DFT results

HSE06 gives CuGa2AsTe2 in I-4m2 a calculated VBM–CBM gap of 0.93 eV.
r²SCAN+D4 gives Ge4SeS3 in P-1 a calculated VBM–CBM gap of 1.28 eV.
HSE06 predicts that Ho3RhO6 in R-3 (remark: 4f levels left out) has a calculated VBM–CBM gap of 3.86 eV.
HSE06 predicts that BiCd2AlO6 in R3 has a calculated VBM–CBM gap of 2.17 eV.
r2SCAN predicts that AgIn31S32 in Cm has a calculated VBM–CBM gap of 0.51 eV.
r²SCAN+U gives Na3Co2SbO6 in C2/m a calculated VBM–CBM gap of 2.25 eV.
r²SCAN+rVV10 predicts that Ga2Al4O8(O2) in Pnnm has a calculated VBM–CBM gap of 4.26 eV.
HSE06 gives CsCd(NO3)Br2 in P6_3/mmc a calculated VBM–CBM gap of 4.80 eV.